First-principles data

r2SCAN-L run on Pb4SnSTe4 in #166 finished: reciprocal of the direction-averaged inverse hole effective mass = 0.172 mₑ
PBEsol run on LiVRhTl in #216, constrained to the LiTaRhTl lattice finished: reciprocal of the direction-averaged inverse hole effective mass = 0.323 mₑ, polycrystalline shear modulus in the Voigt-Reuss-Hill approximation = 25.40 GPa, E_VRH = 70.63 GPa, second-order elastic constant C11 = 135.7 GPa, second-order elastic constant C12 = 93.01 GPa
r2SCAN run on Pb2CdSn3S6 in C2/m finished: reciprocal of the direction-averaged inverse hole effective mass = 0.179 mₑ
r2SCAN+D3(BJ) run on Ga4Al4TeSe7 in #156, -1.5% biaxial strain parallel to (0001) finished: reciprocal of the direction-averaged inverse hole effective mass = 0.274 mₑ, strain-induced change in total energy = 4.617 meV/atom, mean biaxial stress (tension positive) = -1.921 GPa
optB88-vdW run on indium orthovanadate-V, under biaxial strain of +2% in the (100) plane, other dimensions fixed finished: reciprocal of the direction-averaged inverse hole effective mass = 1.218 mₑ
WC run on delafossite AgAlO2 in R-3m (remark: doubtful) finished: reciprocal of the direction-averaged inverse hole effective mass = 1.226 mₑ
LDA run on BaF2 in P63/mmc, at 4 GPa finished: reciprocal of the direction-averaged inverse hole effective mass = 1.977 mₑ
PBEsol run on K6Fe2O5 in Cm (remark: doubtful) finished: reciprocal of the direction-averaged inverse hole effective mass = 6.952 mₑ
N12-SX run on InTlF6 in #148, constrained to the InRhF6 lattice (remark: doubtful) finished: reciprocal of the direction-averaged inverse hole effective mass = 1.776 mₑ
GLLB-SC run on MgSn2Br6 in #12 finished: reciprocal of the direction-averaged inverse hole effective mass = 1.267 mₑ
WC run on Mg2CdHgTe4 in #82, +3% biaxial strain parallel to (001) finished: reciprocal of the direction-averaged inverse hole effective mass = 0.244 mₑ
r2SCAN run on Ba4Hf3O10 in I4/mmm (remark: doubtful) finished: reciprocal of the direction-averaged inverse hole effective mass = 1.567 mₑ
r2SCAN run on Ca2ScSbO6 in #225 (remark: doubtful) finished: reciprocal of the direction-averaged inverse hole effective mass = 1.172 mₑ
GAM run on MgHg4Zn3S8 in P3m1 finished: reciprocal of the direction-averaged inverse hole effective mass = 0.386 mₑ
r2SCAN run on pre-perovskite lead(II) titanate in #87 finished: reciprocal of the direction-averaged inverse hole effective mass = 1.107 mₑ
PBEsol run on Cs2Rb2AuBr2Cl in #10 (remark: doubtful) finished: reciprocal of the direction-averaged inverse hole effective mass = 1.442 mₑ
LAK run on NaHgPbSb in #216 finished: reciprocal of the direction-averaged inverse hole effective mass = 0.229 mₑ
rev-vdW-DF2 run on PNO2F6 in #12, under an applied pressure of 1 GPa (remark: doubtful) finished: reciprocal of the direction-averaged inverse hole effective mass = 7.965 mₑ
rSCAN run on MgAgAlSe3 in #8 finished: reciprocal of the direction-averaged inverse hole effective mass = 0.960 mₑ
PBEsol run on ScInAlN3 in #156, uniaxially strained by -1.2% along [0001] finished: reciprocal of the direction-averaged inverse hole effective mass = 0.531 mₑ, strain-induced change in total energy = 0.770 meV/atom, uniaxial tensile stress (negative in compression) = -1.444 GPa
PBEsol run on Li10SiP2S12 in #105 finished: reciprocal of the direction-averaged inverse hole effective mass = 2.125 mₑ
PBEsol run on Na2MgZrSeS3 in #1 finished: reciprocal of the direction-averaged inverse hole effective mass = 0.566 mₑ, E − E(Pm ordering) = -4.137 meV/atom
GLLB-SC run on gahnite (zinc aluminate) (remark: doubtful) finished: reciprocal of the direction-averaged inverse hole effective mass = 1.052 mₑ
r2SCAN run on Mg2Pb3S3Se2 in #44, +1% biaxial strain parallel to (001) finished: reciprocal of the direction-averaged inverse hole effective mass = 0.279 mₑ, strain-induced change in total energy = 1.622 meV/atom, mean biaxial stress (tension positive) = 1.081 GPa
AM05 run on Ag4Cl2IBr in #82 finished: reciprocal of the direction-averaged inverse hole effective mass = 0.655 mₑ
r2SCAN-L run on CO2-III in Cmce, +2.4% uniaxial strain along [100], other dimensions held finished: reciprocal of the direction-averaged inverse hole effective mass = 3.550 mₑ
LDA (VWN) run on ordered Cd0.25Zn0.75O in #166 (remark: doubtful) finished: reciprocal of the direction-averaged inverse hole effective mass = 0.759 mₑ
r2SCAN+D3(BJ) run on γ-nitrogen (N), under an applied pressure of 1 GPa finished: reciprocal of the direction-averaged inverse hole effective mass = 4.213 mₑ
PBEsol run on CsInSe2 in #15 finished: reciprocal of the direction-averaged inverse hole effective mass = 1.097 mₑ
PBEsol run on K2NiF4-type dibarium stannate, under an applied pressure of 3 GPa finished: reciprocal of the direction-averaged inverse hole effective mass = 1.560 mₑ, median energy of optical excitations = 8.342 eV
HSE06 run on NaCu2InTiSe4 in #111 (remark: doubtful) finished: reciprocal of the direction-averaged inverse hole effective mass = 0.747 mₑ
HLE17 run on Zr3TiO8 in I-42m, +1.6% biaxial strain in the (001) plane (remark: doubtful) finished: reciprocal of the direction-averaged inverse hole effective mass = 1.976 mₑ